MgTe (R-3m), sheet, 4 layers by r²SCAN+D4 → computed band gap 2.72 eV; vs observed: bulk MgTe (phase not stated): band gap = 3.49 eV
CsBe2I5 (C2), S-for-I substitution (site 1 of 3), 1 in 20 by r²SCAN+D3(BJ)-ATM → net spin moment of the cell 1 μB, largest spin moment on one atom 0.422 μB